Within r2SCAN, cleavage on the (100) plane of BaZrO3 (Pm-3m) (cubic perovskite structure, cut between atomic planes 2.10 Å apart, with Zr and O outermost on one side and Ba and O on the other) is found to have a cleavage stress σ at an opening of 0.15 Å (unrelaxed) of 12.0 GPa, a cleavage stress σ at an opening of 0.3 Å (unrelaxed) of 17.0 GPa, a cleavage stress σ at an opening of 0.45 Å (unrelaxed) of 18.3 GPa, a cleavage stress σ at an opening of 0.6 Å (unrelaxed) of 17.7 GPa, a cleavage stress σ at an opening of 0.8 Å (unrelaxed) of 15.6 GPa and a cleavage stress σ at an opening of 1.05 Å (unrelaxed) of 12.4 GPa. Within r2SCAN, (100) cleavage with Cr replacing Ti atoms at the fracture plane in cubic TiN (Fm-3m) (2.79 Cr per nm² or 1 per 4 primitive cells of the plane, neutral cell, cut between atomic planes 2.12 Å apart, with Ti and N outermost on both sides) is found to have a cleavage stress σ at an opening of 0.25 Å (unrelaxed) of 29.6 GPa, a cleavage stress σ at an opening of 0.37 Å (unrelaxed) of 31.7 GPa, a cleavage stress σ at an opening of 0.45 Å (unrelaxed) of 31.3 GPa, a cleavage stress σ at an opening of 0.65 Å (unrelaxed) of 26.1 GPa, a cleavage stress σ at an opening of 0.9 Å (unrelaxed) of 17.9 GPa and a cleavage stress σ at an opening of 1.4 Å (unrelaxed) of 7.62 GPa. Within r2SCAN, (111) cleavage of cubic PbS (Fm-3m) (cut between atomic planes 1.73 Å apart, with Pb outermost on one side and S on the other) is found to have a cleavage stress σ at an opening of 1.05 Å (unrelaxed) of 15.9 GPa, a cleavage stress σ at an opening of 1.4 Å (unrelaxed) of 12.7 GPa, a cleavage stress σ at an opening of 1.9 Å (unrelaxed) of 7.36 GPa, a cleavage stress σ at an opening of 2.6 Å (unrelaxed) of 3.24 GPa and a cleavage stress σ at an opening of 3.6 Å (unrelaxed) of 1.16 GPa.